Within harmonic transition-state theory on RPBE//rev-vdW-DF2, the reaction H2O2* → OOH* + H* on Rh(111) precovered with 9.9 CO per nm² (1.01 nm² cell) (remark: an adsorbed state may be short-lived) is found to have a log10 of the reverse rate constant in s⁻¹ at 300 °C, per site at unit coverages of 6.9.
Within DFT (r2SCAN), an O atom (bonded to 2 In, 1 Ga and 1 Zn; 2.57 Å from the defect) at an O vacancy with one H 2.8 Å away (charge -1; as H on metal; the missing O was bonded to 2 In, 1 Ga and 1 Zn; the metals nearest to the vacant site are In at 1.5 Å, In at 2.1 Å, Zn at 2.2 Å, Ga at 2.2 Å and Ga at 3.4 Å) in amorphous In-Ga-Zn oxide (In:Ga:Zn = 3:1:2) (remark: such values missed their lab check; a learned potential made the glass; metals trap two of the electrons, and in HSE06 such forms are almost never as stable as charge +1) is found to have a ¹⁷O quadrupole coupling constant (C_Q) of -2.53 MHz and a η (EFG) of 0.35.
Within rev-vdW-DF2, a 3-atom Zn nanocluster on a single-layer 1T-SnS2 nanosheet (lowest-energy isomer identified, without surface reaction) (remark: the same calculation in r2SCAN+rVV10 missed its lab check; the flat form isn't level) is found to have a formation energy per atom with respect to bulk metal of 0.49 eV and an average binding energy per atom of the supported cluster, free-atom reference (positive = bound) of 0.61 eV.
the gas-phase reaction MoOCl3 + (CH3)3CNH2 → MoO((CH3)3CNH)Cl2 + HCl was studied in ωB97M-V//ωB97X-D3(BJ), where its Eckart-barrier tunneling enhancement factor at the highest saddle point at 100 °C equals 1.1, its Eckart-barrier tunneling enhancement factor at the highest saddle point at 200 °C equals 1, its Eckart-barrier tunneling enhancement factor at the highest saddle point at 300 °C equals 1 and its Eckart-barrier tunneling enhancement factor at the highest saddle point at 400 °C equals 1.
Within hybrid DFT (HSE06), the B_C–Si_C center in C in Fd-3m (charge 0, spin 1/2, about C3v symmetry, nucleus: C with 4 C at 1.53 to 1.55 Å, 4.2 Å from the atom with the most spin, mean of 3 alike) is found to have a ¹³C hyperfine tensor eigenvalue with the smallest absolute value of 3.11 MHz, an A(¹³C) principal value (second largest in magnitude) of 3.20 MHz, a ¹³C hyperfine principal value A_zz (largest in magnitude) of 9.93 MHz and a core-polarization correction to the ¹³C Fermi-contact hyperfine coupling of -2.19 MHz.
The As_N–V_N center in wurtzite GaN in P63mc (spin-polarized, total moment 0 μB at charge state +1 and 1 μB at charge state 0, not the lowest-energy structure but a metastable one at charge state +1) was studied in DD-r2SCAN, where its (+1/0) donor level above the valence band equals 2.82 eV and its donor ionization energy (+1/0) equals 0.87 eV.
Within hybrid DFT (HSE06), interstitial O near the Si4O5N2/Si(001) interface (depth of 0.1 Å in amorphous Si4O5N2 from interface 1, 2 Si neighbor(s) in charge state 0, 2 Si neighbor(s) in charge state -2) (remark: one site in one model; one charge is only metastable; its rebonding leaves an atom further out short of a bond; this method missed its lab check; includes rebonding) is found to have a configuration coordinate displacement ΔQ for the 0/-2 transition of 13.8 amu^½ Å.
Within DD-r2SCAN, Re_Mg in MgO in Fm-3m (lowest-energy structure taken separately for each charge) (remark: the supercell may bias an open shell's anisotropy; not checked against measurements) is found to have a lowest principal value of the force dipole tensor at defect charge q = 0 (positive when it dilates the crystal) of 3.6 eV, a P_2 (q = 0), elastic dipole tensor eigenvalue with P_1 ≤ P_2 ≤ P_3 (positive for expansion) of 3.6 eV and a largest principal value of the elastic dipole tensor in charge state 0 (positive for lattice expansion) of 5.7 eV.